Simulation summary

Compound & Space group & Theory & E$_f$ [eV atom⁻¹] & observed \\
\hline
Fe$_3$Al$_2$Si$_3$O$_{12}$ & Cc & r2SCAN+U & -2.71 & Fe3Al2Si3O12 (almandine, Ia-3d): formation enthalpy -5249.8 kJ/mol (298 K, calorimetry) \\
Hf$_2$Au$_2$H & P$\bar{4}$m2 & r2SCAN & -0.58 & - \\